F_O in a-InGaZnO4, Fermi level at the conduction band edge, reference states ½F2 and ½O2, oxygen site with original nearest neighbors Ga (1.82 Å) and In (2.10, 2.11 Å) / HISS (remark: a learned potential made the glass; not checked against measurements; one site in one model) / energy of formation for charge state +1 -0.80 eV
low quartz (silicon dioxide), Nb-for-Si substitution (NbSi), charge -1, spin 1, about C2 symmetry, nucleus: Nb with 4 O at 1.97 to 2.02 Å, part of the defect and with the most spin / r2SCAN on HSE06 geometries (remark: not checked against measurements) / ⁹³Nb NQCC -84.7 MHz